First-principles data

At the HSE06 ΔSCF on r2SCAN+rVV10 geometries level, a Zn atom (in C2H5Zn; bonded to C, and to 2 O of the surface) of the adsorbed product of the step O-H* + ZnEt2 → O-ZnEt* + C2H6 on chlorinated alpha-Al₂O₃ (0001) with 5.1 terminal Cl per nm² plus 5.1 bridging OH per nm² (surface coverage 0.73 nm⁻²) (remark: its lab check passed, but had no case like this; its calibration, in a metal, may not carry over; the product may have lower forms) shows a Zn 2p3/2 BE (vs. E_vac of the adsorbate-free surface, one-point calibration to experiment) of 1028.98 eV.